Calculated properties

Compound & Space group & System & Functional & Remark & Result \\
\hline
CsErCdTe₃ & Cmcm & cesium-on-cadmium antisite defect & r2SCAN+rVV10 with HSE06 band edges & 4f levels left out & trap level Et − Ev (+/0) 0.43 eV; trap depth Ec − Et (+/0) 1.77 eV \\
dicalcium hexaborate & P2₁/c & missing oxygen atom, on the 4e position, fractional coordinates 0.07, 0.2, 0.15 & r2SCAN with HSE06 band edges & further charges may be stable & trap level Et − Ev (2+/0) 3.75 eV; trap depth Ec − Et (2+/0) 3.77 eV \\
AgCuAl₂Te₄ & I-4 & missing copper atom & HSE06 & - & trap level Et − Ev (0/-) 0.08 eV; trap depth Ec − Et (0/-) 2.04 eV \\
CdInPS & R3m & Cd on In's site & r2SCAN+rVV10 with HSE06 band edges & - & trap level Et − Ev (0/-) 0.06 eV; trap depth Ec − Et (0/-) 1.52 eV \\
Na₂Li(NH₂)₃ & P4₂/m & sodium-site terbium, site 2a: 0 0 0 & HSE06 & further charges may be stable; 4f levels left out & trap level Et − Ev (2+/+) 3.88 eV; trap depth Ec − Et (2+/+) 0.11 eV; trap level Et − Ev (+/0) 3.96 eV; trap depth Ec − Et (+/0) 0.03 eV \\
ZnSnP₁₄ & Pnma & phosphorus-site silicon, Wyckoff position 8d at (0.02, 0.58, 0.85) & HSE06 & - & trap level Et − Ev (+/0) 0.33 eV; trap depth Ec − Et (+/0) 1.55 eV; trap level Et − Ev (0/-) 0.57 eV; trap depth Ec − Et (0/-) 1.31 eV \\
diantimony trisulfide & C2/m & antimony-site tin, on the 4i (0.13, 0, 0.49) site & r2SCAN+rVV10 with HSE06 band edges & - & trap level Et − Ev (+/-) 0.67 eV; trap depth Ec − Et (+/-) 0.94 eV \\
AgInTeSe & Cc & selenium-site nitrogen & HSE06 & - & trap level Et − Ev (0/-) 0.04 eV; trap depth Ec − Et (0/-) 0.88 eV \\
AgZnAsO₄ & I-4 & oxygen-site nitrogen & r2SCAN with HSE06 band edges & - & trap level Et − Ev (0/-) 1.72 eV; trap depth Ec − Et (0/-) 1.08 eV \\
anatase titanium(IV) oxide & - & defect pair of titanium-site magnesium and titanium-site niobium & HSE06 & the host may rearrange around Mg_Ti–Nb_Ti(+2); the host may rearrange around Mg_Ti–Nb_Ti(+1) & trap level Et − Ev (2+/+) 0.76 eV; trap depth Ec − Et (2+/+) 2.89 eV \\
Sc₂GeTe₄ & C2/m & germanium-site arsenic & r2SCAN+rVV10 with HSE06 band edges & further charges may be stable & trap level Et − Ev (+/-) 0.57 eV; trap depth Ec − Et (+/-) 0.23 eV \\
Ca₂PdO₄ & Pbam & palladium self-interstitial & HSE06 & - & trap level Et − Ev (2+/+) 0.62 eV; trap depth Ec − Et (2+/+) 1.82 eV; trap level Et − Ev (+/0) 1.79 eV; trap depth Ec − Et (+/0) 0.65 eV \\
NaPr(SeO₄)₂ & P-1 & interstitial hydrogen atom & r2SCAN with HSE06 band edges & 4f levels left out & trap level Et − Ev (+/-) 3.50 eV; trap depth Ec − Et (+/-) 2.28 eV \\
rock-salt ScN & Fm-3m & Zr on Sc's site & HSE06 & further charges may be stable & trap level Et − Ev (+/0) 0.92 eV; trap depth Ec − Et (+/0) 0.00 eV \\
InGaZnO4 & P2/m & N on O's site next to a vacancy of In, an ordered alloy & r2SCAN & - & trap level Et − Ev (+/0) 1.25 eV; trap level Et − Ev (0/3-) 1.52 eV \\
W₃Te₂Se₄ & P-6m2 & interstitial hydrogen atom & DD-RSH-CAM & - & trap level Et − Ev (+/0) 1.08 eV; trap depth Ec − Et (+/0) 0.05 eV \\
α-cristobalite germanium(IV) oxide & - & missing oxygen atom & DD-RSH-CAM & - & trap level Et − Ev (2+/0) 3.55 eV; trap depth Ec − Et (2+/0) 4.63 eV; trap level Et − Ev (0/-) 7.96 eV; trap depth Ec − Et (0/-) 0.23 eV \\
Li3TlTiS4 & P-43m & Pb on Tl's site & HSE06 & - & trap level Et − Ev (+/0) 2.77 eV; trap depth Ec − Et (+/0) 0.83 eV \\
Cu₂MgSnTe₄ & I-4 & magnesium-on-copper antisite defect, 2c site (0, 0.5, 0.25) & r2SCAN+rVV10 with HSE06 band edges & - & trap level Et − Ev (+/0) 0.69 eV; trap depth Ec − Et (+/0) 0.02 eV \\
cubic La2O3 & Ia-3 & interstitial H & r2SCAN with HSE06 band edges & further charges may be stable & trap level Et − Ev (+/-) 2.96 eV; trap depth Ec − Et (+/-) 1.96 eV \\
NASICON-type SrZr₄(PO₄)₆ & - & oxygen-site nitrogen, 18f site, fractional coordinates 0.0, 0.18, 0.09 & r2SCAN with HSE06 band edges & - & trap level Et − Ev (+/0) 1.50 eV; trap depth Ec − Et (+/0) 4.91 eV; trap level Et − Ev (0/-) 2.70 eV; trap depth Ec − Et (0/-) 3.71 eV \\
wurtzite aluminium nitride & P6₃mc & defect pair of nitrogen-site carbon and aluminum-site silicon & r2SCAN & - & trap level Et − Ev (2+/+) -0.39 eV; trap level Et − Ev (+/0) 0.49 eV \\
SrCuSb & P6₃/mmc & strontium-on-copper antisite defect & HSE06 & - & trap level Et − Ev (+/0) 0.37 eV; trap depth Ec − Et (+/0) 0.03 eV \\
Rb2Ag4S3 & C2/m & interstitial Rb & HSE06 & - & trap level Et − Ev (+/0) 0.92 eV; trap depth Ec − Et (+/0) 0.02 eV \\
In₂TeSe₄ & I4/m & selenium-site bromine & HSE06 & - & trap level Et − Ev (+/-) 1.48 eV; trap depth Ec − Et (+/-) 0.57 eV \\
Sr3GeO & Pnma & N on Ge's site & r2SCAN+rVV10 with HSE06 band edges & - & trap level Et − Ev (+/0) 0.36 eV; trap depth Ec − Et (+/0) 0.37 eV \\
Sr2ZnSbP & P21/m & interstitial H & HSE06 & - & trap level Et − Ev (+/-) 0.29 eV; trap depth Ec − Et (+/-) 0.71 eV \\
IrPTe & Pbca & phosphorus-site sulfur & DD-RSH-CAM & - & trap level Et − Ev (+/0) 1.09 eV; trap depth Ec − Et (+/0) 0.25 eV \\
SrIn₂P₂ & P6₃/mmc & phosphorus-site sulfur & HSE06 & further charges may be stable & trap level Et − Ev (+/0) 1.02 eV; trap depth Ec − Et (+/0) 0.00 eV \\
Ba₂Sn & Pnma & interstitial hydrogen atom & r2SCAN with HSE06 band edges & further charges may be stable & trap level Et − Ev (+/-) 0.04 eV; trap depth Ec − Et (+/-) 0.32 eV \\
Mg₃ZnO₄ & P4/mmm & oxygen-site fluorine, on the 2g position, fractional coordinates 0, 0, 0.25 & HSE06 & - & trap level Et − Ev (+/0) 4.49 eV; trap depth Ec − Et (+/0) 0.03 eV \\
C & Fd-3m & Al on C's site next to interstitial H & HSE06 & - & trap level Et − Ev (0/-) 4.40 eV; trap depth Ec − Et (0/-) 0.90 eV; trap level Et − Ev (-/2-) 4.89 eV; trap depth Ec − Et (-/2-) 0.41 eV \\